Computed values

Crystal & Case & Functional & Remark & Result \\
\hline
m-HfO2(001) on a-SiO2 & O vacancy with added 2 F (charge -2; 0.2 Å into the amorphous SiO2 from the interface; nearest its centre are F at 1.1 Å, F at 1.7 Å and O at 2.1 Å) in a stack & PBEsol on HSE06 geometries & atoms' shifts narrowly missed their lab check; one small model of the interface; atoms move off their sites & defect-induced Hf 4f BE shift in the initial-state approximation (one atom, 4.3 Å from the defect center) -0.50 eV \\
a-HfO2-coated a-In2O3 & O vacancy with 2 La in place of 2 Hf beside it (charge 0; 1.6 Å into the amorphous HfO2 from the interface; nearest its centre are La at 1.7 Å, La at 1.7 Å and O at 2.0 Å) in a stack & PBEsol on HSE06 geometries & atoms' shifts narrowly missed their lab check; one small model of the interface; includes a wider rearrangement of the stack & defect-induced Hf 4f BE shift in the initial-state approximation (one atom, 3.1 Å from the defect center) -0.32 eV; defect-induced In 3d BE shift in the initial-state approximation (one atom, 3.3 Å from the defect center) 0.29 eV; defect-induced O 1s core-level binding energy shift (initial-state approximation, mean of 2 atoms at 3.4 Å from the defect centre) -0.01 eV; defect-induced O 1s BE shift in the initial-state approximation (one atom, 3.6 Å from the defect center) 0.05 eV; defect-induced O 1s BE shift in the initial-state approximation (one atom, 3.7 Å from the defect center) 0.18 eV; defect-induced O 1s XPS binding energy shift in the initial-state approximation for the one atom of the lower-valued of 2 types located 3.8 Å from the center of the defect -0.27 eV \\
TiN(111)/o-Hf0.5Zr0.5O2/TiN(111) heterostructure with extra O at an areal density of 5.6 nm⁻² & interstitial O (1.2 Å outside the electrode's outer plane that the polarization points towards; nearest its centre are O at 0.0 Å, Hf at 2.0 Å and Ti at 2.1 Å) in a stack & PBEsol on r2SCAN geometries & atoms' shifts narrowly missed their lab check; one small model of the interface; the oxide has a head-to-head domain wall; includes a wider rearrangement of the stack; atoms move off their sites & defect-induced Hf 4f BE shift in the initial-state approximation (one atom, 2.0 Å from the defect center) 0.20 eV; defect-induced Ti 2p core-level binding energy shift (initial-state approximation, mean of 3 atoms at 2.1 Å from the defect centre) 0.00 eV; defect-induced O 1s BE shift in the initial-state approximation (one atom, 2.7 Å from the defect center) -0.22 eV; defect-induced O 1s BE shift in the initial-state approximation (one atom, 2.8 Å from the defect center) -0.03 eV; defect-induced N 1s core-level binding energy shift (initial-state approximation, mean of 2 atoms at 2.9 Å from the defect centre) 0.01 eV; defect-induced O 1s BE shift in the initial-state approximation (one atom, 2.9 Å from the defect center) 0.28 eV \\